Calculated properties

When Al₂GaN₃ (space group #71) (-0.75% biaxial strain in the (010) plane) is calculated with MACE-MPA-0 (machine-learned potential), the strain energy Es is 1.079 meV/atom and the average of the two in-plane principal stresses (tension taken as positive) is -2.648 GPa.
We ran r2SCAN on 3R-CuScO₂ (-3.6% uniaxial strain along [0001], other dimensions held) and found that its strain energy Es is 22.31 meV/atom and its longitudinal stress in uniaxial tension (+) or compression (−) is -15.52 GPa.
When B2 GaCo (+1% biaxial strain in the (111) plane) is calculated with MACE-MPA-0 (machine-learned potential), the strain energy Es is 2.546 meV/atom and the average of the two in-plane principal stresses (tension taken as positive) is 3.344 GPa.
When orthorhombic potassium niobium oxide (-1.6% biaxial strain in the (010) plane) is calculated with optB88-vdW, the strain energy Es is 7.052 meV/atom and the average of the two in-plane principal stresses (tension taken as positive) is -5.406 GPa.
We ran PBEsol+D3 on monoclinic digallium triselenide (+3% biaxial strain in the (010) plane) and found that its strain energy Es is 11.78 meV/atom and its average of the two in-plane principal stresses (tension taken as positive) is 2.482 GPa.
We ran r2SCAN on ordered Rb₀.₅K₀.₅O (space group #15) (+2.25% uniaxial strain along [001]) and found that its strain energy Es is 0.971 meV/atom and its longitudinal stress in uniaxial tension (+) or compression (−) is 0.694 GPa.
We ran PET-MAD-S 1.6 (machine-learned potential) on Sc₄As₃S (space group #65) (+1% biaxial strain in the (001) plane) and found that its strain energy Es is 2.224 meV/atom and its average of the two in-plane principal stresses (tension taken as positive) is 1.729 GPa.
When AlB2-type HfB2 (space group P6/mmm) (+3% uniaxial strain along [11-20]) is calculated with PET-OMAD-S (machine-learned potential), the strain energy Es is 13.51 meV/atom and the longitudinal stress in uniaxial tension (+) or compression (−) is 14.49 GPa.
We ran vdW-DF2 on SnPb₂SSe₂ (space group #164) (-2% biaxial strain in the (10-10) plane) and found that its strain energy Es is 6.485 meV/atom and its average of the two in-plane principal stresses (tension taken as positive) is -1.688 GPa.
We ran r2SCAN on TaSr₂NO₃ (space group #63) (-2.4% biaxial strain in the (010) plane) (remark: doubtful: two programs disagree under PBEsol) and found that its strain energy Es is 15.16 meV/atom.
We ran LDA on graphite (C) (space group P63/mmc) (+1.2% shear strain between [11-20] and [0001]) and found that its strain energy Es is 0.019 meV/atom and its tangential stress is 0.059 GPa.
We ran OFR2 on Zn₃BeTe₄ (space group #115) (+2.4% biaxial strain in the (100) plane) and found that its strain energy Es is 9.526 meV/atom and its average of the two in-plane principal stresses (tension taken as positive) is 2.453 GPa.
When rhombohedral boron nitride (+1% uniaxial strain along [11-20]) is calculated with LDA, the strain energy Es is 2.264 meV/atom and the longitudinal stress in uniaxial tension (+) or compression (−) is 8.509 GPa.
We ran PBE0 on CsCl-type KH (space group Pm-3m) (+2.4% biaxial strain in the (001) plane) and found that its strain energy Es is 3.525 meV/atom and its average of the two in-plane principal stresses (tension taken as positive) is 1.144 GPa.
We ran LDA on wurtzite zinc(II) oxide (space group #186) (+4.5% shear strain between [1-100] and [11-20]) and found that its strain energy Es is 3.024 meV/atom and its tangential stress is 1.831 GPa.
When Al₂GaNP₂ (space group #156) (-1% biaxial strain in the (0001) plane) is calculated with HSE06, the strain energy Es is 2.946 meV/atom and the average of the two in-plane principal stresses (tension taken as positive) is -2.628 GPa.